We ran HSE06 on monoclinic Hg4ZnMgSe4Te2 (space group #8) (remark: doubtful: it includes the strain energy of another functional's geometry) and found that its mixing enthalpy with respect to P31m MgZn5Se4Te2 and P31m MgHg5Se4Te2 is -0.930 meV/atom.